{"compound": "p(2×2) asymmetric-dimer reconstruction of clean Ge(100)", "system": "surface Ge atom (bonded to 3 Ge, and to Se of the adsorbate; 0.4 Å below the adsorbate-free surface's top heavy atom) beside reacted H2Se (split into HSe (on Ge) and H (on Ge)), at a coverage of 0.78/nm²", "method": "HSE06 ΔSCF on r2SCAN+rVV10 geometries", "remark": "its lab check passed, but had no case like this; a 3p hole stands in for the 3d one; other products may be lower", "Ge 3d5/2 binding energy (referenced to the vacuum level of the adsorbate-free surface, calibrated to one measured line) [eV]": 33.79, "ΔE_B(Ge 3d5/2) relative to the substrate line [eV]": -0.03}